First-principles data

r2SCAN+rVV10 predicts that Fm-3m Ir(110) on P63/mcm Zr5Si3(10-10), fit 3 has a work per unit area to separate the interface into two free surfaces of 6.14 J/m², a minimum interfacial distance of 2.33 Å and a Φ(Ir) − Φ(Zr5Si3) of 1.21 eV.